Crystal, Space group, Functional, Remark, ΔE_mix vs. P3221 HgSe and P3221 ZnSe [meV per atom]
HgSe6Zn5, P1, rev-vdW-DF2, doubtful: the cell and its end members may not have kept one structure, 18.18